CoPdNi4Si12 (Cmmm) by PBEsol (remark: doubtful) → energy of mixing ΔE_mix (reference states: CoNi₂Si₆ and PdNi₂Si₆, both in space group I4/mmm) 7.249 meV/atom